Calculated properties

The (11-20) surface of ZnSiN2 (R3m) (9.2 Å film) was studied in PBE, where its ionization energy equals 5.37 eV.
Within PBE, a (11$\bar{2}$0)-oriented surface of 2H-CuScO$_2$ (P6$_3$/mmc, hexagonal) (4.9 Å slab) is found to have an ionization energy of 4.19 eV.
Within HSE06@PBE, an ultrathin sheet of portlandite (CaH$_2$O$_2$) (1-layer slab) is found to have an ionization energy of 6.34 eV.
A (001)-oriented surface of alpha-cristobalite SiO$_2$ (P4$_1$2$_1$2, tetragonal) (8.7 Å slab) was studied in PBEsol, where its ionization energy equals 8.12 eV. Experiment gives SiO2 (amorphous) an ionisation energy of 9.4 eV.
The (11-20) surface of Mg3P2 (P-3m1) (10.3 Å film) was studied in vdW-DF-cx, where its ionization energy equals 4.25 eV.
A (010)-oriented surface of monoclinic Ge$_2$BiSbTe$_5$ (Cm, monoclinic) (6.1 Å slab) was studied in PBE, where its ionization energy equals 4.54 eV.
Within PBEsol, a (110)-oriented surface of monoclinic InTe (indium telluride) (C2/m, monoclinic) (16.6 Å slab) is found to have an ionization energy of 5.15 eV.
A (11$\bar{2}$0)-oriented surface of trigonal InGaAlAs$_3$ (indium gallium aluminum arsenide) (P3m1, trigonal) (8.2 Å slab) was studied in rSCAN, where its ionization energy equals 5.40 eV.